Simulation summary

| Formula | System | Functional | Remark | ΔE relative to 0.75 TiO₂ (rutile) + 0.25 SnO₂ (rutile) [meV per formula unit] |
|---|---|---|---|---|
| periodic (110) heterostructure of rutile-structured TiO₂ and SnO₂ | 3 and 1 cation planes in turn, stress-free | DFT (PBEsol) | not checked against measurements; the rutile cell can't hold a distortion that may lower it | 82.0 |
| periodic (001) heterostructure of rutile-structured TiO₂ and SnO₂ | 3 and 1 cation planes in turn, stress-free | DFT-LDA | not checked against measurements | 81.8 |